Calculated properties

Task: estimate the detailed balance with unit sticking on rev-vdW-DF2 result for HCHO adsorbate on the silicon-terminated (112) face of tetragonal-phase WSi2 (remark: this method missed its lab check on binding energies).
Answer: log10 of the desorption rate constant in s⁻¹ at 200 °C -1.6, log10 of the desorption rate constant in s⁻¹ at 300 °C 1.7 and log10 of the desorption rate constant in s⁻¹ at 400 °C 4.0

Task: estimate the HSE06 on r2SCAN geometries result for an O atom (bonded to 1 In and 2 Ga; 3.54 Å from the defect) at interstitial H (charge +1; as a hydroxyl; nearest metals Zn at 2.5 Å, Ga at 2.5 Å, In at 2.6 Å, In at 3.4 Å and In at 3.4 Å) in amorphous InGaZnO4 (remark: such values missed their lab check; a learned potential made the glass).
Answer: ¹⁷O quadrupole coupling C_Q (eQV_zz/h) -3.85 MHz

Task: estimate the HISS result for Ta on Si's site in β-Si3N4 [P63/m] (net spin 1 μB at charge -2 and 0 μB at charge -3) (remark: such values missed their lab check).
Answer: reorganization energy in charge state -2, from the optimized geometry of charge state -3 1.82 eV and reorganization energy in charge state -3, from the optimized geometry of charge state -2 1.39 eV

Q: What does PBE0-D3(BJ) give for gaseous NiMe2(cod) (cod: 1,5-cyclooctadiene)?
A: The μ is 4.00 D, the HOMO eigenvalue is -5.97 eV, the computed HOMO–LUMO gap is 5.00 eV, the E_ZPE is 671.8 kJ mol⁻¹, the standard molar entropy S°_m(298 K) is 446 J/(mol K) and the harmonic frequency of the strongest IR band is 3007 cm-1.

Task: estimate the r2SCAN+rVV10 result for initially bare Ir(111), after adsorbing 7.9 Cl per nm² (0.76 nm² cell) (remark: this method missed its lab check on level shifts).
Answer: work function Φ 6.03 eV and work function change relative to the unmodified surface 0.38 eV

Q: What does r2SCAN+rVV10 give for a free-standing ZrO2 slab (parent phase: cubic Fm-3m, orientation: (100), cation layers: 4) (adsorbate-free) (remark: not checked against measurements; the film left that phase as it relaxed, and what it became depends on the search)?
A: The surface excess energy per unit area relative to the parent crystal, averaged over both sides is 1.435 J m-2, the ΔE vs. bulk monoclinic (P21/c) is 715.7 meV per cation and the absolute vacuum-level difference between the two surfaces is 0.00 eV.

Task: estimate the DFT (r2SCAN) result for phosphorus substituted for silicon at the coincidence interface between silicon-terminated CoSi2(111) and titanium (0001) (substituting on the most open Si site, one solute atom per 0.86 nm², matched at 7:12 surface cells, rotated by 10.9°, Ti strained by -2.2% and -2.2%) (remark: not checked against measurements; an idealized interface, with no sites tried inside the Ti; the partner has distorted; the host has moments that may be an artifact; the interface was relaxed in a higher electronic state).
Answer: segregation energy relative to a substitutional site in bulk CoSi2 (negative = favorable segregation) 0.14 eV

Task: estimate the ωB97M-V without VV10//ωB97X-D3(BJ) result for gaseous N2O (name: nitrous oxide).
Answer: dipole moment μ 0.18 D and mean static electronic polarizability ⟨α⟩ 2.88 Å^3

Q: What does hybrid DFT (HSE06) give for a vacant tungsten site neighboring an oxygen-on-selenium substitution (VW–OSe) in 2H-Se2W [P63/mmc] (2H phase, experimental lattice parameters, 0 charge state, Cs symmetry) (remark: the ground state's spin is unsure)?
A: The average distance between the defect O atom and 2 neighboring W atoms is 1.944 angstrom.

Q: What does r2SCAN+rVV10 on rescaled rev-vdW-DF2 geometries give for Si in place of one Cu atom 1.8 Å below the Cu(100) surface (remark: the same calculation in rev-vdW-DF2 missed its lab check on pure metals)?
A: The formation energy of substitutional Si on the Cu site (referenced to the elemental solids) is -0.23 eV and the energy of segregation from the corresponding site 5.4 Å deep to this site (negative if favorable) is 0.11 eV.

Q: What does transition-state theory on rev-vdW-DF2//r2SCAN+rVV10 give for the reaction O-H* + MoO2Cl2 → O-MoO2Cl* + HCl at a full inhibitor layer of acetic acid (bound by AcOH + OH* → C2H3O2* + H2O; 4.1 per nm²), less one molecule per cell, on amorphous TiO2 with 4.1 OH per 100 Å² of surface (supercell area 1.46 nm², p_gas = 10 Pa) (remark: not checked against measurements; one patch of a glass that a learned potential made; with estimated vibrations)?
A: The log10 of the site-normalized net reaction rate in s⁻¹ at 250 °C, with competing channels neglected is 0.8, the log10 of the site-normalized net reaction rate in s⁻¹ at 400 °C, with competing channels neglected is 0.5 and the log10 of the site-normalized net reaction rate in s⁻¹ at 550 °C, with competing channels neglected is 0.3.

Task: estimate the r2SCAN ΔSCF on r2SCAN+rVV10 geometries result for an O atom (in CHO2; bonded to C, and to Hf of the surface; one of 2 alike) of reacted HCOOH (split into CHO2 (on Hf) and H (on O)) on bare monoclinic HfO2(-111) (coverage 0.76 per nm²) (remark: not checked against measurements; other products may be lower).
Answer: O 1s binding energy shift relative to O bonded to C in gas-phase HCOOH -1.16 eV, ΔBE_initial(O 1s) vs. O bonded to C in HCOOH(g) 0.87 eV and screening term in ΔE_B(O 1s) relative to C-bound O in HCOOH(g) -2.03 eV